Calculated properties

Calculations on beta-SiC with derived from a search for surface states (r²SCAN) yield a share of the crystal's semilocal gap that the face keeps of 36 %.

With DFT-r2SCAN, we obtain for RaAg2GeS4 (I-42m) a density of 5.45 g/cm³, an energy above competing phases of -28 meV/atom and a cohesive energy of 3.77 eV/atom.

With DFT-r2SCAN, we obtain for neutral V_{Cr} in YCrB2O6 (R-3) a change of the net moment by a vacancy of 3.07 μB.

In the lab, ZnGeP2 (I-42d) shows a formation enthalpy of -96.7 kJ/mol, or -0.251 eV/atom. With DFT-r2SCAN, we obtain for chalcopyrite ZnGeP2 (I-42d) a formation energy of -0.3 eV/atom.

Calculations on Dy2ScNbO7 (Imma) with DFT-HSE06 (remark: 4f levels left out) yield a computed least direct gap of 3.98 eV.

With DFT-HSE06, we obtain for Cu3PSe2S2 (Pmn2_1) a computed band gap of 1.6 eV.

With DFT-r2SCAN, we obtain for neutral V_{Ba} in Zn2Pd2Ba (I4/mmm) a change of the net moment by a vacancy of 0.00 μB.

With DFT-r2SCAN, we obtain for neutral V_{S} in Ga4CdAs4S (R3m) a change of the net moment by a vacancy of 0.00 μB.

Calculations on PtMg (P4/mmm) with DFT-r2SCAN yield a shear modulus of 67 GPa and a Young's modulus of 172 GPa.

With the study of adsorption in HSE06+D4 (starting from r²SCAN's structures), we obtain for a (131)-oriented surface of IrNbB3 (Cmcm) an adsorption energy of H by HSE06+D4 of -0.57 eV.

Calculations on Ge3Se4 (C2/m) with r²SCAN+rVV10 yield a volume of 23 Å³/atom.

With DFT-r2SCAN, we obtain for a (021)-oriented surface of MoTmO4 (C2/c) a surface energy of 1.1 J/m2.